LAK predicts that the neutral oxygen interstitial in trigonal YGaAl₂N₄ (P3m1) (32-atom cell, from the pure elements) (remark: doubtful: it includes the strain energy of another functional's geometry) has a defect formation energy of -1.05 eV.

GGA-PBE gives the neutral lithium self-interstitial in rhombohedral Li₂TaNbO₆ (R3) (40-atom cell, from the pure elements) (remark: doubtful: it includes the strain energy of another functional's geometry) a defect formation energy of -0.27 eV.

Experimentally, ScAlO3 (perovskite, Pnma) has a shear modulus of 140 GPa (isotropic aggregate). GGA-PBEsol gives rhombohedral ScAlO₃ (scandium orthoaluminate) (R3c) a shear modulus (Hill average) of 103.3 GPa, a Young's modulus (Hill average) of 262.3 GPa, an elastic constant C11 of 382.5 GPa and an elastic constant C12 of 177.4 GPa.

GGA-PBEsol gives gallium at the germanium position in cristobalite-type germanium oxide (P4₁2₁2) (25% Ga) a lattice constant a of 5.019 Å, a lattice constant c of 7.153 Å and a mean distance from the doped site to its 4 nearest neighbours of 1.838 Å.